Computed values

| Compound | Space group | Theory | Remark | Energy of mixing from Hf2N and Zr2N in the P-3m1 structure [meV/atom] |
|---|---|---|---|---|
| HfZrN | P2/m | DFT-LDA | doubtful: it includes the strain energy of another functional's geometry | 0.589 |